Simulation summary

HSE gives the polar Pca2₁ phase of ZrO<sub>2</sub> with 6.25 cat.% Zn and compensating vacancies on 3.12% of O sites (stress-free, one quasi-random Zr30Zn2O62 cell, single domain, axis 1 the long one and 3 along the polarization as counted from fluorite) (remark: not checked against measurements) a piezoelectric constant d33 of -0.6 pm/V, a piezoelectric constant d31 of -3.5 pm/V, a piezoelectric constant d32 of -2.7 pm/V, a piezoelectric constant d15 of -1.8 pm/V, a piezoelectric constant d24 of 10.3 pm/V and a piezoelectric constant d33,f of a clamped film (along c) of -2.29 pm/V.
r²SCAN predicts that Hf<sub>0.5</sub>Zr<sub>0.5</sub>O<sub>2</sub> in the polar orthorhombic Pca2_1 structure with Ca replacing 3.12% of the cations and O vacancies on 1.56% (compensating) and 3.12% (uncompensated) of the O sites (stress-free, one quasi-random Zr16Hf15CaO61 cell, single domain, axis 1 the long one and 3 along the polarization as counted from fluorite) (remark: not checked against measurements) has a piezoelectric constant d33 of -1.4 pm/V, a piezoelectric constant d31 of -2.4 pm/V, a piezoelectric constant d32 of -2.2 pm/V, a piezoelectric constant d15 of -1.1 pm/V, a piezoelectric constant d24 of 8.8 pm/V and a piezoelectric constant d33,f of a clamped film (along c) of -2.83 pm/V.
LDA gives Ca/Sn co-substituted wurtzite GaN with cation-site fractions of 12.5% Ca and 12.5% Sn (stress-free, one quasi-random Ga36Ca6Sn6N48 cell, single domain) (remark: the same calculation in r2SCAN+rVV10 missed its lab check) a piezoelectric constant d33 of 6.0 pm/V, a piezoelectric constant d31 of -2.8 pm/V, a piezoelectric constant d15 of -4.7 pm/V and a piezoelectric constant d33,f of a clamped film (along c) of 4.03 pm/V.
HSE gives the polar Pca2₁ phase of HfO<sub>2</sub> with 3.12 cat.% Mg and compensating vacancies on 1.56% of O sites (stress-free, one quasi-random Hf31MgO63 cell, single domain, axis 1 the long one and 3 along the polarization as counted from fluorite) (remark: not checked against measurements) a piezoelectric constant d33 of -1.4 pm/V, a piezoelectric constant d31 of -3.9 pm/V, a piezoelectric constant d32 of -1.7 pm/V, a piezoelectric constant d15 of -3.8 pm/V, a piezoelectric constant d24 of 5.5 pm/V and a piezoelectric constant d33,f of a clamped film (along c) of -2.92 pm/V.